| Compound | Space group | Method | Remark | Formation energy [eV per atom] |
|---|---|---|---|---|
| InGa<sub>5</sub>Te<sub>3</sub>Se<sub>3</sub> | Cm, #8 | PET-OMat-S+D3(BJ) (machine-learned potential) | - | -0.40 |
| Ba<sub>4</sub>Pt<sub>2</sub>AuZn | P-6m2, #187 | DFT-r2SCAN | - | -0.65 |
| CoNi | R-3m | LAK | doubtful: it includes the strain energy of another functional's geometry | 0.05 |
| NpRu<sub>2</sub>Ge<sub>2</sub> | I4/mmm, #139 | DFT-PBEsol | - | -0.23 |
| MgSn<sub>2</sub>Bi<sub>2</sub> | R-3m, #166 | DFT-HSE06 | - | 0.00 |
| zirconium germanate | R-3m, #166 | DFT-r2SCAN | - | -2.37 |
| Ca<sub>4</sub>Au<sub>2</sub>Se | P2<sub>1</sub>/m, #11 | DFT-HSE06 | doubtful: it includes the strain energy of another functional's geometry | -0.81 |
| ZrMoNi2Ge4 | P4mm | BEEF-vdW | - | -0.32 |
| HfSnPt<sub>2</sub>Se<sub>8</sub> | P2/m, #10 | revTPSS | doubtful: it includes the strain energy of another functional's geometry | -0.58 |
| BeCd<sub>4</sub>S<sub>5</sub> | R3m, #160 | DFT-PBEsol | - | -0.62 |
| BaIrRhO<sub>6</sub> | P-31m, #162 | DFT (LDA) | doubtful: it includes the strain energy of another functional's geometry | -1.69 |
| Ba<sub>3</sub>Sb<sub>2</sub>P | P-62m, #189 | DFT-PBEsol | - | -1.01 |
| C<sub>4</sub>H<sub>6</sub>N<sub>2</sub>O<sub>2</sub>Ge | Pmmn, #59 | SevenNet-l3i5+D3(BJ) (machine-learned potential) | - | -0.34 |
| BaLa<sub>2</sub>CuS<sub>5</sub> | I4/mcm, #140 | PET-OMat-S (machine-learned potential) | - | -1.73 |
| YFeCo | Imma, #74 | DFT-PBEsol | - | -0.15 |
| Rb<sub>2</sub>CaBr<sub>4</sub> | I4/mmm, #139 | DFT-HSE06 | - | -2.08 |